* orthorhombic Al1 Ba2 In1 O5 (Imma, no. 74): r2SCAN bulk modulus B 114 GPa
* antiperovskite Co3InN: r2SCAN bulk modulus B 215 GPa